Relaxed structures from a DFT study of a Ga dangling bond (backed by two Sb and one O) near the interface of Al2O3 on Ga-terminated GaSb(001)

They can include metastable forms and reference structures, such as a clean host or a free molecule. Learned potentials proposed many of the starting structures, and made any amorphous part.

A reaction's end (Al62Ga48H3O104Sb40, charge +1), relaxed in r2SCAN:
257
Lattice="12.2634 0 0 0 12.2634 0 -0.6517 0.1208 28.6474" pbc="T T T"
Ga 2.495 0.004 0.013
Ga 0.912 3.024 0.017
O 9.073 8.483 0.029
Ga 2.76 6.558 0.327
Ga 5.927 2.783 0.369
Ga 0.243 8.506 0.363
Ga 7.225 9.12 0.393
Ga 8.479 6.602 0.502
H 7.163 7.53 1.077
Sb 10.741 1.864 1.41
Sb 4.562 7.966 1.669
Sb 4.218 1.369 1.757
Sb 7.423 4.479 1.823
Sb 1.344 10.567 1.764
Sb 7.954 11.124 1.774
Sb 1.624 4.711 1.881
Sb 10.664 7.375 1.923
Ga 11.945 12.223 3.072
Ga 9.161 3.065 3.244
Ga 5.796 6.156 3.212
Ga 5.994 12.158 3.212
Ga 2.984 9.186 3.349
Ga 9.142 9.214 3.271
Ga 3.001 3.03 3.41
Ga 12.176 5.978 3.492
Sb 1.285 1.47 4.731
Sb 7.541 1.505 4.722
Sb 7.503 7.626 4.731
Sb 10.61 10.737 4.836
Sb 4.489 4.605 4.899
Sb 1.464 7.635 4.865
Sb 4.484 10.719 4.87
Sb 10.585 4.503 4.95
Ga 6.069 3.037 6.303
Ga 9.018 6.142 6.337
Ga -0.084 9.204 6.314
Ga 2.89 12.254 6.309
Ga 9.028 12.255 6.321
Ga 12.115 2.954 6.432
Ga 2.935 6.1 6.422
Ga 6.016 9.132 6.365
Sb 4.469 1.537 7.802
Sb 10.629 7.673 7.812
Sb 1.396 4.556 7.918
Sb 7.53 4.558 7.883
Sb 1.399 10.705 7.891
Sb 7.539 10.713 7.883
Sb 10.54 1.461 7.955
Sb 4.463 7.613 7.953
Ga 2.973 3.023 9.396
Ga 5.973 6.015 9.443
Ga -0.153 6.137 9.389
Ga 2.874 9.142 9.443
Ga 9.14 9.197 9.357
Ga -0.136 12.21 9.44
Ga 5.976 12.276 9.361
Ga 9.025 3.054 9.46
Sb 7.627 7.579 10.782
Sb 4.412 10.753 10.848
Sb 1.419 1.518 10.915
Sb 10.589 4.619 10.928
Sb 7.445 1.548 11.01
Sb 4.458 4.473 11.045
Sb 1.332 7.613 11.047
Sb 10.624 10.685 11.008
Ga 6.059 9.161 12.1
Ga -0.096 3.109 12.392
Ga 9.073 12.294 12.433
Ga 2.888 6.013 12.519
Ga 9.051 6.122 12.471
Ga 2.93 12.262 12.46
Ga 5.927 2.973 12.742
Ga -0.17 9.173 12.65
Sb 4.695 7.578 13.647
Sb 7.417 10.684 13.715
Sb 10.639 1.602 13.924
Sb 1.355 4.478 14.142
Sb 7.61 4.622 14.114
Sb 1.444 10.782 14.083
Sb 10.396 7.683 14.187
Sb 4.291 1.362 14.28
Ga 3.423 9.3 15.082
Ga 5.693 11.65 15.44
Ga 0.035 0.321 15.494
Ga 9.438 3.316 15.55
Ga 11.812 5.903 15.51
Ga 8.448 9.063 15.476
Ga 6.283 6.436 15.552
Ga 2.372 2.509 15.779
O 2.398 7.881 16.03
O 4.814 10.08 16.141
O 6.941 8.155 16.246
O 5.955 2.892 16.342
O 10.713 4.59 16.327
O 4.448 5.602 16.318
O -0.355 9.419 16.396
O 1.129 1.353 16.569
O 6.961 12.327 16.665
Al 0.878 8.321 16.826
O 9.023 10.251 16.916
O 8.766 2.322 16.983
H 2.848 3.343 17.034
Al 3.411 6.795 17.024
Al 7.064 1.792 17.107
Al 5.433 4.327 17.119
O 11.298 12.161 17.072
O 0.341 6.665 17.178
Al 10.778 10.479 17.16
O 6.731 5.52 17.32
Al 5.793 8.949 17.409
H 1.669 3.831 17.818
O 11.273 2.457 17.867
Al 11.382 4.154 17.882
O 4.255 8.132 17.885
Al 7.855 11.214 17.94
Al 0.115 0.962 18.33
O 6.221 10.481 18.274
O 0.956 4.169 18.433
O 1.574 8.909 18.378
Al 9.751 1.684 18.474
O 2.702 6.099 18.536
O 9.151 6.769 18.518
O 4.566 3.834 18.629
Al 7.499 6.394 18.624
O 8.553 0.333 18.75
O 6.476 1.889 18.775
O 1.126 11.69 18.764
O 4.111 0.502 18.884
Al 0.823 6.1 18.861
O 6.594 7.924 18.887
O 11.102 10.126 18.871
O 11.347 5.4 19.111
Al 3.19 8.788 19.113
Al 4.808 2.123 19.206
Al 0.566 10.125 19.183
O 1.563 1.695 19.355
Al 5.17 11.33 19.459
Al 2.51 0.126 19.622
Al 3.694 5.021 19.585
O 3.545 10.445 19.59
O 8.913 2.688 19.722
O 8.312 10.089 19.686
O 11.039 1.033 19.751
Al 10.265 6.614 19.783
Al 7.641 1.283 20.116
Al 1.153 3.195 20.09
O 7.395 5.401 20.135
Al 9.954 9.887 20.144
Al 6.982 9.017 20.184
O 0.773 7.016 20.326
O 6.175 0.136 20.621
O 2.561 4.153 20.622
O 10.188 8.228 20.584
O 4.732 5.93 20.682
O 0.81 9.746 20.845
O 5.669 10.035 20.791
O 4.227 2.233 20.88
O 3.296 8.295 20.871
Al 8.062 3.89 20.974
Al 10.31 1.832 21.239
O -0.142 3.538 21.172
O 6.915 2.595 21.254
O 2.696 11.802 21.379
O 8.867 0.705 21.452
Al 6.457 6.134 21.555
O 10.418 6.07 21.569
Al 3.445 10.118 21.589
O 7.133 7.898 21.663
Al 1.329 8.014 21.661
O 10.496 10.598 21.726
O 9.537 3.462 21.909
Al 3.84 6.89 21.885
Al 5.539 1.928 22.01
Al 10.913 4.484 22.035
Al 3.066 3.151 22.077
Al 6.182 11.309 22.072
O 1.757 1.901 22.157
Al 10.526 7.704 22.22
Al -0.082 10.212 22.286
O 7.302 4.884 22.492
Al 9.204 11.619 22.467
O 7.767 10.53 22.553
O 11.375 1.595 22.718
O 2.294 6.65 22.669
O -0.207 8.412 22.702
Al 1.995 0.303 22.792
O 2.224 9.346 22.816
O 4.676 10.66 22.891
O 5.181 6.569 22.995
O 6.157 0.661 23.102
Al 0.449 2.853 23.122
Al 7.681 8.818 23.136
O 4.51 2.903 23.194
O 1.968 3.975 23.281
O 0.526 11.595 23.261
O 9.286 8.019 23.453
O 11.627 4.283 23.597
O 3.293 0.522 24.044
O 9.885 12.121 23.969
Al 7.829 4.419 24.067
Al 2.085 5.532 24.105
Al 11.604 0.477 24.166
Al 4.23 11.307 24.448
Al 1.951 9.138 24.532
Al 6.954 1.285 24.589
O 8.074 2.72 24.611
O 9.207 5.347 24.602
Al 5.096 5.895 24.62
Al 4.005 2.071 24.657
O 6.907 9.03 24.683
O 0.54 1.808 24.754
Al 9.495 7.026 24.964
O 3.58 5.142 25.057
O 6.467 4.914 25.15
Al 11.343 4.986 25.201
O 2.966 10.381 25.195
O 7.636 12.09 25.173
O 0.813 5.618 25.308
O 2.332 7.586 25.285
O 0.404 9.14 25.409
O 5.462 1.631 25.538
O 11.084 6.802 25.582
Al 9.413 12.002 25.734
O 5.148 7.232 25.758
Al 7.003 10.479 25.827
O 5.357 11.323 25.811
O 11.302 11.828 25.814
O 3.002 2.658 25.919
Al 0.524 7.315 26.038
Al 9.185 2.943 26.137
O 10.742 3.695 26.217
O 8.616 7.838 26.177
Al 1.294 2.331 26.287
Al 6.77 7.805 26.314
Al -0.138 10.45 26.509
O 8.751 10.527 26.487
Al 3.59 7.502 26.571
O 9.192 1.257 26.71
Al 3.178 4.379 26.75
Al 5.166 0.493 26.939
Al 6.566 4.65 26.97
Al 3.005 10.513 26.979
O 6.416 9.315 27.163
O 7.893 3.487 27.262
O 1.406 3.862 27.253
Al 9.286 9.089 27.279
O 1.328 10.967 27.323
O 4.927 4 27.438
O 6.969 6.322 27.445
O 3.105 6.053 27.493
O 3.474 8.954 27.465
O 11.002 9.46 27.51
O 3.614 12.117 27.535
O 0.833 1.478 27.803
O 0.689 7.48 27.873
O 6.228 1.306 28.118
Ga 8.104 1.658 28.279

A reaction's end (Al62Ga48H3O104Sb40, charge +1), relaxed in r2SCAN:
257
Lattice="12.2634 0 0 0 12.2634 0 -0.6517 0.1208 28.6474" pbc="T T T"
Ga 0.915 3.011 0.021
O 9.067 8.467 0.039
Ga 2.504 12.255 0.007
Ga 2.761 6.546 0.329
Ga 5.931 2.771 0.365
Ga 0.244 8.494 0.367
Ga 7.21 9.101 0.402
Ga 8.48 6.591 0.497
H 7.168 7.51 1.09
Sb 10.746 1.856 1.401
Sb 4.571 7.956 1.661
Sb 4.228 1.36 1.756
Sb 7.434 4.467 1.818
Sb 1.355 10.559 1.761
Sb 7.965 11.114 1.76
Sb 1.632 4.701 1.882
Sb 10.671 7.362 1.923
Ga 11.959 12.221 3.062
Ga 9.181 3.064 3.237
Ga 5.815 6.153 3.204
Ga 6.016 12.159 3.2
Ga 3.002 9.188 3.341
Ga 9.16 9.213 3.257
Ga 3.02 3.029 3.401
Ga -0.067 5.979 3.489
Sb 1.304 1.471 4.717
Sb 7.561 1.505 4.713
Sb 7.523 7.628 4.718
Sb 10.627 10.734 4.826
Sb 10.606 4.502 4.942
Sb 4.508 4.604 4.889
Sb 1.484 7.636 4.858
Sb 4.506 10.722 4.858
Ga 6.09 3.039 6.289
Ga 9.043 6.148 6.318
Ga 6.041 9.138 6.347
Ga -0.063 9.207 6.304
Ga 2.911 12.261 6.288
Ga 9.051 12.256 6.309
Ga -0.122 2.955 6.418
Ga 2.958 6.101 6.409
Sb 4.489 1.539 7.789
Sb 10.65 7.675 7.803
Sb 10.571 1.461 7.936
Sb 1.419 4.56 7.907
Sb 7.556 4.566 7.858
Sb 4.489 7.619 7.93
Sb 1.421 10.718 7.871
Sb 7.563 10.714 7.872
Ga 9.164 9.202 9.348
Ga 5.999 12.28 9.342
Ga 2.996 3.027 9.381
Ga 9.06 3.063 9.422
Ga 6.011 6.032 9.413
Ga -0.128 6.14 9.377
Ga 2.902 9.155 9.406
Ga -0.112 12.213 9.431
Sb 7.654 7.584 10.777
Sb 4.444 10.745 10.826
Sb 1.442 1.524 10.906
Sb 10.603 4.625 10.911
Sb 7.494 1.554 10.966
Sb 4.502 4.488 11.006
Sb 1.357 7.643 11.01
Sb 10.651 10.686 11.002
Ga 6.089 9.164 12.098
Ga -0.103 3.099 12.376
Ga 2.952 6.069 12.441
Ga 2.955 12.244 12.429
Ga 9.099 12.302 12.413
Ga 9.082 6.136 12.469
Ga 6.024 3.023 12.673
Ga -0.135 9.182 12.65
Sb 4.719 7.598 13.654
Sb 7.456 10.687 13.704
Sb 10.64 1.594 13.932
Sb 1.331 4.627 14.032
Sb 7.654 4.647 14.128
Sb 1.463 10.796 14.084
Sb 4.431 1.366 14.157
Sb 10.417 7.694 14.195
Ga 3.426 9.309 15.086
Ga 2.325 2.505 15.253
Ga 5.735 11.645 15.431
Ga 0.067 0.352 15.511
Ga 8.479 9.085 15.494
Ga 9.476 3.325 15.572
Ga 11.794 5.927 15.575
Ga 6.304 6.46 15.557
O 2.4 7.89 16.024
O 4.826 10.105 16.121
O 6.955 8.188 16.248
O 1.255 1.495 16.289
O 5.96 2.915 16.343
O 10.8 4.526 16.345
O 4.443 5.596 16.33
O -0.335 9.44 16.388
O 6.984 0.079 16.649
Al 0.889 8.336 16.84
H 3.041 3.426 16.89
O 9.059 10.299 16.912
O 8.764 2.346 16.996
Al 3.415 6.808 17.03
Al 7.061 1.802 17.11
Al 5.46 4.349 17.136
O 11.403 12.179 17.12
H 2.344 3.486 17.189
O 0.332 6.691 17.185
Al 10.817 10.505 17.17
O 6.743 5.551 17.318
Al 5.797 8.977 17.412
O 11.282 2.414 17.948
Al 11.498 4.118 17.921
O 4.26 8.163 17.857
Al 7.865 11.223 17.957
O 6.215 10.518 18.261
O 1.588 8.926 18.384
Al 9.7 1.732 18.506
O 0.952 4.248 18.476
O 9.111 6.904 18.511
Al 0 0.922 18.568
O 4.542 3.828 18.611
O 2.724 6.178 18.566
Al 7.49 6.434 18.628
O 8.529 0.359 18.763
O 6.445 1.879 18.77
O 4.069 0.491 18.9
Al 0.792 6.051 18.866
O 6.567 7.95 18.89
O 11.121 10.132 18.881
O 1.105 11.708 18.863
O 11.237 5.417 19.082
Al 3.199 8.743 19.131
Al 4.782 2.114 19.21
Al 0.584 10.112 19.215
O 1.49 1.717 19.41
Al 5.149 11.318 19.476
Al 3.676 5.032 19.573
O 3.557 10.398 19.642
Al 2.48 0.196 19.694
O 8.847 2.706 19.732
O 8.328 10.102 19.66
O 10.946 0.998 19.84
Al 10.215 6.637 19.772
Al 1.145 3.321 19.989
Al 7.603 1.295 20.133
O 7.405 5.419 20.128
Al 7.012 9.018 20.188
Al 9.965 9.894 20.151
O 0.745 6.989 20.329
O 6.126 0.164 20.647
O 2.581 4.164 20.643
O 10.17 8.24 20.606
O 4.739 5.926 20.674
O 5.726 10.048 20.781
O 4.187 2.201 20.875
O 3.278 8.267 20.894
O 0.802 9.715 20.87
Al 8.044 3.897 20.982
O -0.104 3.534 21.192
Al 10.26 1.82 21.317
O 6.875 2.609 21.265
O 2.666 11.793 21.41
O 8.812 0.706 21.494
Al 6.45 6.136 21.551
O 10.379 6.064 21.563
Al 3.384 10.102 21.597
O 7.14 7.892 21.665
Al 1.305 7.975 21.669
O 10.497 10.606 21.735
O 9.536 3.462 21.907
Al 3.828 6.859 21.888
Al 5.51 1.883 21.998
Al 10.924 4.487 22.008
Al 3.036 3.127 22.078
Al 6.172 11.292 22.076
O 1.758 1.863 22.224
Al 10.506 7.685 22.229
Al -0.087 10.186 22.316
O 7.303 4.89 22.488
Al 9.193 11.607 22.485
O 7.763 10.516 22.565
O 11.351 1.587 22.748
O 2.282 6.635 22.683
O -0.227 8.385 22.719
Al 1.983 0.276 22.845
O 2.188 9.334 22.834
O 4.656 10.629 22.876
O 5.174 6.556 22.996
O 6.137 0.634 23.117
Al 0.44 2.848 23.102
Al 7.675 8.805 23.145
O 4.49 2.866 23.188
O 1.955 3.965 23.288
O 0.509 11.573 23.296
O 9.274 8.005 23.469
O 11.611 4.285 23.588
O 9.878 12.105 23.986
O 3.292 0.483 24.081
Al 7.816 4.409 24.064
Al 2.072 5.513 24.111
Al 11.595 0.469 24.191
Al 4.235 11.269 24.447
Al 1.939 9.117 24.547
Al 6.944 1.272 24.59
O 8.065 2.709 24.606
O 9.187 5.332 24.622
Al 5.085 5.885 24.62
Al 3.996 2.048 24.658
O 6.898 9.02 24.692
O 0.525 1.797 24.77
Al 9.485 7.01 24.976
O 6.453 4.9 25.148
O 3.572 5.131 25.062
Al 11.337 4.97 25.197
O 2.976 10.342 25.204
O 7.629 12.082 25.187
O 0.805 5.6 25.319
O 2.319 7.569 25.3
O 0.392 9.125 25.421
O 5.457 1.621 25.545
O 11.075 6.785 25.592
Al 9.405 11.992 25.748
O 5.14 7.221 25.759
Al 6.999 10.468 25.839
O 5.353 11.305 25.817
O 11.29 11.818 25.838
O 2.998 2.644 25.923
Al 0.515 7.295 26.047
Al 9.179 2.938 26.129
O 10.738 3.683 26.218
O 8.609 7.83 26.187
Al 1.289 2.32 26.289
Al 6.762 7.795 26.315
Al -0.145 10.438 26.519
O 8.742 10.519 26.504
Al 3.584 7.486 26.576
O 9.187 1.254 26.711
Al 3.174 4.363 26.751
Al 5.163 0.481 26.938
Al 6.559 4.64 26.965
Al 3.007 10.492 26.985
O 6.408 9.3 27.173
O 7.887 3.478 27.26
O 1.404 3.85 27.261
Al 9.28 9.078 27.29
O 1.329 10.954 27.322
O 4.926 3.988 27.442
O 6.961 6.31 27.445
O 3.105 6.037 27.5
O 3.468 8.933 27.481
O 10.996 9.45 27.522
O 3.615 12.098 27.544
O 0.837 1.466 27.811
O 0.686 7.465 27.882
O 6.227 1.293 28.12
Ga 8.101 1.656 28.272

A reaction's end (Al62Ga48H3O104Sb40, charge +1), relaxed in r2SCAN:
257
Lattice="12.2634 0 0 0 12.2634 0 -0.6517 0.1208 28.6474" pbc="T T T"
Ga 0.932 3.002 0.036
O 9.08 8.458 0.028
Ga 2.509 12.252 0.003
Ga 2.759 6.538 0.339
Ga 5.939 2.763 0.366
Ga 0.245 8.496 0.369
Ga 7.23 9.099 0.398
Ga 8.488 6.585 0.494
H 7.178 7.509 1.087
Sb 10.754 1.846 1.403
Sb 4.58 7.943 1.67
Sb 4.238 1.35 1.76
Sb 7.447 4.46 1.819
Sb 1.369 10.554 1.762
Sb 7.979 11.104 1.773
Sb 1.645 4.689 1.901
Sb 10.678 7.356 1.925
Ga 11.976 12.212 3.07
Ga 9.193 3.056 3.24
Ga 5.829 6.14 3.213
Ga 6.025 12.147 3.208
Ga 3.012 9.178 3.347
Ga 9.171 9.201 3.27
Ga 3.039 3.014 3.417
Ga -0.061 5.972 3.495
Sb 1.322 1.455 4.736
Sb 7.578 1.491 4.719
Sb 7.54 7.613 4.734
Sb 10.648 10.72 4.836
Sb 4.536 4.581 4.904
Sb 1.499 7.622 4.865
Sb 4.521 10.705 4.868
Sb 10.619 4.49 4.952
Ga 6.118 3.016 6.313
Ga 9.061 6.134 6.339
Ga -0.045 9.19 6.318
Ga 2.933 12.241 6.308
Ga 9.07 12.244 6.314
Ga -0.107 2.946 6.43
Ga 2.982 6.085 6.409
Ga 6.058 9.124 6.362
Sb 4.518 1.512 7.814
Sb 10.676 7.658 7.826
Sb 10.582 1.45 7.948
Sb 1.448 4.546 7.912
Sb 7.582 4.547 7.886
Sb 4.512 7.592 7.942
Sb 1.448 10.688 7.89
Sb 7.586 10.704 7.883
Ga 3.027 3.016 9.389
Ga 6.024 6.005 9.439
Ga -0.084 6.127 9.394
Ga 2.929 9.116 9.429
Ga 9.181 9.189 9.36
Ga -0.093 12.198 9.424
Ga 6.03 12.256 9.379
Ga 9.088 3.053 9.462
Sb 7.683 7.555 10.788
Sb 4.482 10.689 10.85
Sb 1.476 1.496 10.893
Sb 10.676 4.601 10.938
Sb 7.502 1.56 11.01
Sb 4.517 4.463 11.045
Sb 10.677 10.678 11
Sb 1.396 7.61 11.061
Ga 6.121 9.107 12.146
Ga -0.031 3.057 12.403
Ga 2.985 12.218 12.404
Ga 9.13 12.296 12.411
Ga 2.927 5.971 12.523
Ga 9.154 6.134 12.46
Ga -0.115 9.176 12.652
Ga 5.978 2.974 12.756
Sb 4.728 7.533 13.72
Sb 7.473 10.701 13.695
Sb 10.681 1.583 13.937
Sb 7.738 4.631 14.116
Sb 1.486 10.803 14.067
Sb 4.311 1.329 14.208
Sb 1.4 4.451 14.178
Sb 10.463 7.7 14.195
Ga 3.438 9.32 15.079
Ga 5.734 11.674 15.401
Ga 0.068 0.319 15.524
Ga 11.872 5.919 15.537
Ga 6.558 6.569 15.485
Ga 8.546 9.151 15.473
Ga 9.54 3.319 15.584
H 3.413 4.971 15.653
Ga 2.455 2.415 15.842
O 2.358 7.928 16.006
O 4.855 10.098 16.09
O 6.004 2.968 16.315
O 10.803 4.584 16.327
O 4.019 5.393 16.297
O 7.044 8.251 16.257
O -0.361 9.472 16.379
O 6.984 0.102 16.623
O 1.153 1.349 16.593
Al 0.855 8.373 16.845
O 9.053 10.317 16.921
O 8.769 2.355 16.975
H 3.213 3.079 17.006
Al 7.067 1.823 17.1
Al 5.309 4.299 17.106
Al 3.304 6.865 17.061
O 11.323 12.196 17.095
O 0.357 6.712 17.184
Al 10.8 10.527 17.189
O 6.36 5.722 17.272
Al 5.797 9.005 17.39
O 4.252 8.163 17.817
O 11.264 2.484 17.884
Al 11.498 4.18 17.907
Al 7.849 11.251 17.941
O 6.2 10.547 18.246
Al 0.093 1.014 18.379
O 8.975 6.779 18.444
O 1.583 8.943 18.384
Al 9.723 1.747 18.494
O 0.939 4.312 18.498
O 2.724 6.261 18.633
Al 7.328 6.423 18.61
O 8.516 0.384 18.745
O 6.406 1.883 18.744
O 4.544 3.871 18.662
O 1.113 11.745 18.832
O 4.048 0.487 18.903
Al 0.753 6.093 18.894
O 6.524 7.989 18.886
O 11.133 10.136 18.885
O 11.207 5.485 19.055
Al 3.195 8.715 19.143
Al 4.744 2.122 19.201
Al 0.599 10.158 19.217
O 1.51 1.769 19.404
Al 5.131 11.324 19.477
Al 3.654 5.064 19.61
O 8.324 10.117 19.639
Al 2.452 0.25 19.7
O 8.804 2.735 19.679
Al 10.082 6.612 19.725
O 3.565 10.368 19.65
O 10.982 1.067 19.767
Al 1.14 3.36 19.982
Al 7.595 1.315 20.106
O 7.311 5.4 20.098
Al 9.958 9.902 20.134
Al 7.014 9.036 20.184
O 0.743 6.997 20.366
O 10.101 8.223 20.543
O 6.102 0.189 20.653
O 2.571 4.189 20.67
O 4.721 5.957 20.7
O 5.744 10.069 20.774
O 4.164 2.201 20.87
O 3.264 8.273 20.919
O 0.81 9.74 20.87
Al 8.026 3.892 20.957
O -0.107 3.559 21.19
Al 10.294 1.816 21.277
O 6.865 2.606 21.26
O 2.646 11.806 21.399
O 8.832 0.71 21.452
O 10.305 6.056 21.525
Al 6.428 6.139 21.558
Al 3.344 10.112 21.587
O 7.131 7.895 21.652
Al 1.296 7.984 21.689
O 10.486 10.596 21.724
O 9.533 3.448 21.863
Al 3.819 6.879 21.923
Al 5.499 1.86 21.975
Al 10.9 4.497 21.989
Al 3.029 3.129 22.082
Al 6.162 11.297 22.071
O 1.748 1.871 22.227
Al 10.477 7.683 22.172
Al -0.095 10.189 22.313
O 7.314 4.899 22.471
Al 9.188 11.62 22.465
O 7.759 10.526 22.558
O 11.355 1.592 22.731
O 2.276 6.648 22.716
O -0.264 8.386 22.687
Al 1.969 0.283 22.842
O 2.154 9.343 22.846
O 4.633 10.63 22.859
O 5.175 6.564 23.016
O 6.131 0.628 23.118
Al 0.429 2.864 23.091
Al 7.667 8.812 23.134
O 4.487 2.855 23.18
O 1.949 3.966 23.3
O 0.495 11.58 23.292
O 9.266 8.009 23.44
O 11.595 4.307 23.57
O 9.867 12.12 23.972
O 3.28 0.479 24.08
Al 7.815 4.415 24.053
Al 2.065 5.509 24.126
Al 11.586 0.479 24.18
Al 4.228 11.267 24.438
Al 6.936 1.276 24.585
O 8.059 2.713 24.6
O 9.185 5.342 24.605
Al 5.08 5.885 24.634
Al 1.934 9.114 24.56
Al 3.987 2.045 24.653
O 6.89 9.023 24.683
O 0.507 1.809 24.769
Al 9.485 7.023 24.951
O 6.454 4.901 25.145
O 3.568 5.131 25.073
Al 11.32 4.979 25.186
O 2.98 10.335 25.207
O 7.623 12.09 25.192
O 0.794 5.596 25.329
O 2.313 7.569 25.321
O 0.383 9.123 25.42
O 5.449 1.623 25.543
O 11.068 6.794 25.585
Al 9.401 11.994 25.737
O 5.137 7.221 25.773
Al 6.997 10.469 25.831
O 5.349 11.303 25.808
O 11.283 11.817 25.825
O 2.991 2.643 25.921
Al 9.174 2.936 26.121
Al 0.507 7.292 26.054
O 10.728 3.687 26.203
O 8.607 7.833 26.169
Al 1.28 2.325 26.286
Al 6.764 7.795 26.313
Al -0.148 10.442 26.513
O 8.745 10.515 26.488
Al 3.581 7.486 26.593
O 9.191 1.254 26.707
Al 3.175 4.358 26.759
Al 5.164 0.478 26.932
Al 6.562 4.637 26.963
Al 3.009 10.491 26.987
O 6.415 9.303 27.171
O 7.887 3.474 27.258
O 1.406 3.847 27.272
Al 9.284 9.075 27.275
O 1.329 10.954 27.316
O 4.929 3.984 27.444
O 6.969 6.307 27.442
O 3.106 6.032 27.512
O 3.469 8.934 27.495
O 10.998 9.453 27.523
O 3.618 12.095 27.545
O 0.84 1.463 27.81
O 0.683 7.46 27.89
O 6.232 1.285 28.116
Ga 8.106 1.654 28.267
